Simulation summary

TlBiO2 (C2/c, no. 15); r2SCAN meta-GGA; electronic permittivity by r2SCAN 5.24
NbVTe2Cl6O2F8 (Pm, no. 6); r2SCAN meta-GGA; density 3.47 g/cm³; energy above competing phases 32 meV/atom; cohesive energy 3.86 eV/atom
Ag2NbSbO6 (R3); Meep, on r²SCAN with the gap of HSE06; wire-grid extinction ratio at 193 nm 24.3 dB; wire-grid transmittance at 193 nm 33 %
Zn4PdO5 (P42/mmc, no. 131); r2SCAN meta-GGA; formation energy -1.4 eV/atom
Nb6NiSn (Pm-3, no. 200); r2SCAN meta-GGA; formation energy -0.1 eV/atom
La2Sc2TeSe5 (Amm2); r²SCAN+D4; static dielectric constant 23
BaMn3O4 (Pmmm); r²SCAN+U; largest atomic moment 4.20 μB; magnetisation 0.00 T; lead of parallel spins over the best other order -77 meV per magnetic atom
NiPtO3 (Pna21, no. 33); r²SCAN+U; largest atomic moment 1.65 μB; magnetisation 0.00 T; lead of parallel spins over the best other order -9 meV per magnetic atom